Calculations on the reaction C3H4F3S* → C3H3F3 + S* + H* at a full inhibitor layer of CF3C2H4SH (bound by CF3C2H4SH + OH* → C3H4SF3* + H2O; 3.3 per nm²) on non-crystalline HfO$_2$ with 6.7 surface OH groups per square nanometer (1.19 nm² periodic slab model) with transition-state theory on rev-vdW-DF2//r2SCAN+rVV10 (remark: r2SCAN+rVV10 missed its lab check on layers' densities and losses; one patch of a glass that a learned potential made; with estimated vibrations) yield a log10 of the rate constant of the forward reaction in s⁻¹ (250 °C) of -4.3.